First-principles data

Ba2 O6 Sb1 Sc1 in Fm-3m
functional: DFT (r2SCAN)
averaged Ba self-IFC: 117 N/m
averaged Sc self-IFC: 230 N/m
averaged Sb self-IFC: 565 N/m
averaged O self-IFC: 175 N/m